| Crystal | System | Functional | Remark | C_Q(¹⁷O) [MHz] |
|---|---|---|---|---|
| amorphous oxide of In and Ga in the atomic ratio 3:1 | O atom (bonded to 1 In and 2 Ga; to 2 In and 2 Ga without the defect; 2.77 Å from the defect) at an O vacancy holding two H (charge +2; as one H on metal and a hydroxyl; the missing O was bonded to 1 In and 2 Ga; nearest metals In at 1.8 Å, Ga at 1.8 Å, Ga at 2.7 Å, Ga at 2.9 Å and Ga at 3.5 Å) | LAK on r²SCAN geometries | such values missed their lab check; a learned potential made the glass; the sign means little, as η is near 1 | -4.78 |